DFT results

formula  symmetry  theory  calculated VBM–CBM gap [eV]
Au2Mg4Sr  P4_2/mnm, #136  r2SCAN  0.0
FeK3O3  C2/m, #12  HSE06  3.6
As2LiNaS4  P1, #1  r2SCAN  1.6
AmN3P  C222_1, #20  HSE06  1.1
P5Pu  P2_1/m, #11  HSE06  0.5
Ag2CuPSe4  I-4, #82  HSE06  1.3
Cs2O3Pu  Cmc2_1, #36  HSE06  3.1
Na6VO5Br  F-43m  HSE06  4.1
FO5V3  C2/m, #12  HSE06  0.5
AgBHg2Se4  I-4, #82  GW (G₀W₀@HSE06)  0.8
BiCl8Mn2Tl  P-1, #2  HSE06  4.0
CeGa2Ni  Cmmm, #65  r2SCAN  0.0